Relaxed structures from a DFT study of the reaction SiH4* → SiH3* + H* on Si-terminated CoSi2(111) precovered with 2.7 (Cp) per nm²

They can include metastable forms and reference structures, such as a clean host or a free molecule. Learned potentials proposed many of the starting structures, and made any amorphous part.

A slab (C20Co48H20Si96), relaxed in rev-vdW-DF2 with the first 72 atoms held:
184
Lattice="13.1029 0 0 -6.5515 11.3475 0 0 0 30" pbc="T T F"
Si 4.368 0 6
Si 10.919 0 6
Si 1.092 1.891 6
Si 7.643 1.891 6
Si -2.184 3.783 6
Si 4.368 3.783 6
Si 1.092 5.674 6
Si 7.643 5.674 6
Si -2.184 7.565 6
Si 4.368 7.565 6
Si -5.46 9.456 6
Si 1.092 9.456 6
Co 2.184 0 6.772
Co 8.735 0 6.772
Co -1.092 1.891 6.772
Co 5.46 1.891 6.772
Co 2.184 3.783 6.772
Co 8.735 3.783 6.772
Co -1.092 5.674 6.772
Co 5.459 5.674 6.772
Co -4.368 7.565 6.772
Co 2.184 7.565 6.772
Co -1.092 9.456 6.772
Co 5.459 9.456 6.772
Si 0 0 7.544
Si 6.551 0 7.544
Si 3.276 1.891 7.544
Si 9.827 1.891 7.544
Si 0 3.783 7.544
Si 6.551 3.783 7.544
Si -3.276 5.674 7.544
Si 3.276 5.674 7.544
Si 0 7.565 7.544
Si 6.551 7.565 7.544
Si -3.276 9.456 7.544
Si 3.276 9.456 7.544
Si 2.184 0 9.088
Si 8.735 0 9.088
Si -1.092 1.891 9.088
Si 5.46 1.891 9.088
Si 2.184 3.783 9.088
Si 8.735 3.783 9.088
Si -1.092 5.674 9.088
Si 5.459 5.674 9.088
Si -4.368 7.565 9.088
Si 2.184 7.565 9.088
Si -1.092 9.456 9.088
Si 5.459 9.456 9.088
Co 0 0 9.861
Co 6.551 0 9.861
Co 3.276 1.891 9.861
Co 9.827 1.891 9.861
Co 0 3.783 9.861
Co 6.551 3.783 9.861
Co -3.276 5.674 9.861
Co 3.276 5.674 9.861
Co 0 7.565 9.861
Co 6.551 7.565 9.861
Co -3.276 9.456 9.861
Co 3.276 9.456 9.861
Si 4.368 0 10.633
Si 10.919 0 10.633
Si 1.092 1.891 10.633
Si 7.643 1.891 10.633
Si -2.184 3.783 10.633
Si 4.368 3.783 10.633
Si 1.092 5.674 10.633
Si 7.643 5.674 10.633
Si -2.184 7.565 10.633
Si 4.368 7.565 10.633
Si -5.46 9.456 10.633
Si 1.092 9.456 10.633
Si 0.01 -0.001 12.174
Si 3.281 1.896 12.18
Si 9.818 1.885 12.164
Si 0.002 3.779 12.184
Si 6.543 3.791 12.17
Si 3.279 5.676 12.181
Si 9.81 5.677 12.189
Si 0.001 7.555 12.166
Si 6.556 7.574 12.171
Si -3.281 9.455 12.17
Si 3.283 9.45 12.187
Si -0.004 11.343 12.184
Co 4.365 0 12.936
Co 1.104 1.899 12.944
Co 7.635 1.889 12.95
Co 10.912 3.777 12.93
Co 1.093 5.666 12.947
Co 4.378 7.566 12.947
Co 1.091 9.446 12.938
Co 10.922 -0.001 12.954
Co 4.362 3.782 12.956
Co 7.628 5.683 12.973
Co -2.182 7.561 12.952
Co -5.456 9.46 12.98
Si 8.729 3.782 13.647
Si 2.191 0.009 13.711
Si -1.089 1.892 13.66
Si 5.457 1.892 13.696
Si 2.186 3.786 13.727
Si -1.093 5.665 13.674
Si 5.454 5.681 13.731
Si -4.366 7.569 13.678
Si 2.187 7.561 13.684
Si -1.093 9.455 13.677
Si 5.468 9.457 13.695
Si 2.178 11.343 13.664
Si 1.086 1.901 15.248
Si -2.167 11.33 15.24
Si 10.902 0.01 15.286
Si 7.644 1.877 15.282
Si 4.394 3.828 15.258
Si 10.888 3.761 15.256
Si 1.062 5.689 15.258
Si 7.563 5.71 15.316
Si -2.156 7.558 15.283
Si 4.398 7.585 15.268
Si 1.093 9.434 15.265
Si -5.412 9.536 15.319
Co 11.999 1.895 15.93
Co 8.702 3.795 15.904
Co -4.353 7.595 15.945
Co 2.172 11.328 15.937
Co 2.24 0.076 16.034
Co 5.442 1.899 15.988
Co 2.185 3.787 16.046
Co -1.11 5.643 15.957
Co 2.196 7.568 15.967
Co -1.074 9.443 15.959
Co 5.482 9.478 15.978
Co 5.386 5.704 16.121
Si 6.541 0.008 16.625
Si -0.01 3.768 16.632
Si 3.208 5.687 16.633
Si 9.793 5.679 16.563
Si 3.295 9.463 16.634
Si -0.017 0.032 16.703
Si 3.302 1.933 16.659
Si 9.802 1.889 16.727
Si 6.559 3.755 16.725
Si -3.236 9.437 16.729
Si -0.005 7.542 16.768
Si 6.603 7.634 16.766
C 2.44 0.4 18.105
C 5.367 5.737 18.208
C 0.947 0.304 18.447
C 6.173 4.476 18.54
C -3.499 10.392 18.48
C 6.254 6.94 18.572
H 2.909 1.201 18.719
C 9.757 1.98 18.712
H 4.402 5.763 18.743
C 0.114 7.284 18.726
H 0.905 6.516 18.769
H 0.533 1.234 18.861
H 7.495 2.214 18.945
H 10.107 3.011 18.884
H -2.489 10.434 18.911
H 5.613 3.692 19.075
H 1.341 9.163 19.109
H 11.68 0.867 19.177
C 8.389 1.638 19.168
C 7.396 4.979 19.2
H -1.685 5.957 19.153
C 7.448 6.33 19.203
H 5.757 7.733 19.152
C 10.601 0.901 19.273
C -1.177 6.9 19.346
C 0.442 8.594 19.34
C -4.544 9.745 19.297
C -5.709 10.436 19.28
H 8.179 4.329 19.591
H 8.292 6.903 19.584
C 8.432 0.454 19.845
H -4.387 8.794 19.8
H 6.463 10.115 19.753
C 3.252 11.339 19.906
C -1.574 7.898 20.185
C -0.578 8.952 20.174
H 1.023 11.281 20.266
H 3.583 10.422 20.393
H -2.479 7.904 20.793
H -0.648 9.874 20.753
